Calculated properties

Task: estimate the PBEsol+SOC result for Mo3Co2Ni (P-6m2, no. 187) (lattice parameters set to Mo3Ru2Ni values) (remark: doubtful).
Answer: net magnetic moment μ 0.21 μ_B/atom

Q: What does DFT-LDA give for Pb2HfNbO6 (R3m, no. 160)?
A: The V/N is 13.2 Å³ per atom.